DFT results

| Compound | Symmetry | Case | Method | Remark | Result |
|---|---|---|---|---|---|
| ordered Cd0.5Zn0.5S | P-4m2, #115 | - | DFT (PBE) | - | lowest optical phonon frequency at Γ (imaginary shown as negative) 68.99 1/cm; average electronic part of the relative permittivity 6.124; direction-averaged n(0) 2.475 |
| ordered Hf0.75Zr0.25O2 | Amm2, #38 | - | DFT (PBEsol) | - | formation enthalpy -3.62 eV per atom |
| monoclinic InGaO3 | C2/m | +1.6% biaxial strain in the (001) plane | DFT (PBEsol) | - | energy relative to the unstrained structure 5.014 meV atom⁻¹; avg. in-plane stress (+ = tension) 4.268 GPa |
| Ni3Au | Imm2, #44 | ε_biax = +0.5% in the (010) plane | MACE-MPA-0 (machine-learned potential) | - | V/N 12.9 Å³ per atom |
| WRe3S3Se5 | Pm | - | PET-MAD-S 1.6 (machine-learned potential) | doubtful: it includes the strain energy of another functional's geometry | formation enthalpy -0.38 eV per atom |
| MoSSe | P-6m2, #187 | -0.5% uniaxial deformation along [11-20] | DFT-LDA | - | mh* (harmonic average over directions) 0.822 m_0; energy relative to the unstrained structure 0.315 meV atom⁻¹; tension-positive uniaxial stress -1.044 GPa |
| Ta2W3CN4 | I4/mmm | on the lattice of Ta2Nb3CN4 | DFT (r2SCAN) | - | N(E) within ~0.2 eV of EF 0.561 states/eV per atom |
| AlOCl | - | atomically thin sheet | DFT (PBE) | - | ionisation energy 7.85 eV |
| ordered NiGe0.25Si0.75 | Pm, #6 | - | MACE-MPA-0 (machine-learned potential) | - | lowest optical phonon frequency at Γ (imaginary shown as negative) 132.0 1/cm |
| Hf2CN | Cm, #8 | - | DFT (r2SCAN) | - | calculated band-gap energy 0.00 eV |
| GeSc2Se2Te2 | Pmm2, #25 | ε_biax = +1.5% in the (010) plane | DFT (PBE) | - | V/N 27.5 Å³ per atom |
| YLuSc2O6 | I-42m | on the lattice of YLuAl2O6 | DFT (PBE) | - | avg. NN distance rNN 1.968 Å; mean bond length between the Sc site and its 6 nearest neighbours 1.925 Å |
| Ga2NI | P3m1, #156 | - | rVV10 | - | V/N 22.5 Å³ per atom |
| Co4AlSi | P-6m2, #187 | - | DFT-LDA | - | N(E) within ~0.2 eV of EF 1.556 states/eV per atom; electron spin polarization in an energy window around EF -35.12 %; maximum local spin moment 0.494 Bohr magnetons |
| In4ClI3 | P3m1 | - | r2SCAN+rVV10 | - | calculated minimum direct band gap 1.628 eV |
| Ba3ICl5 | - | sheet | RPBE | doubtful | conduction-band effective mass 1.18 m_0 |